DFT results

* YTaO4 in I-4m2, +2.4% biaxial strain in the (001) plane: r²SCAN energy relative to the unstrained cell 14.79 meV/atom, mean in-plane stress, positive in tension 6.747 GPa
* L12 PdAu3 in Pm-3m, +1.5% uniaxial strain along [001]: PET-OMat-S (machine-learned potential) energy relative to the unstrained cell 0.510 meV/atom, uniaxial stress, positive in tension 0.630 GPa